DFT results

Q: What does PET-OMat-S (machine-learned potential) give for AlZnPt5Pd in I212121?
A: The formation energy is -0.5 eV/atom.

Q: What does DFT-PBE give for the (11-20) surface plane of Li2RbH3 in P-3m1 (5.0 Å thick layer) (remark: doubtful: the cells may differ in a second way, such as a distortion that only some of them made, so their differences needn't come from the stated change)?
A: The extent of the slab's atomic coordinates along the surface normal is 5.530 angstrom and the minimum atomic pair distance r_min is 1.774 angstrom.